At the DFT-r2SCAN level, the pure-edge Lomer dislocation with b = a/2⟨110⟩ in C1 Si1 [F-43m, no. 216] (Burgers vector 1/2⟨110⟩, line along ⟨110⟩, glide plane (001), core structure: 5/7 ring, dipole array with cores 15 Å apart) (remark: not checked against measurements; the crystal between the cell's cores is strongly sheared) shows a shortest Si-C bond (at the Si core) of 1.80 Å, a longest Si-C bond (at the Si core) of 2.18 Å and a Si-Si bond length (at the Si core) of 2.30 Å.